Simulation summary

Ba1 Br2 Ca1 F2 (P4mm), lattice parameters set to BaSrF2Br2 values
functional: MS1
calculated direct gap Eg,dir: 5.316 eV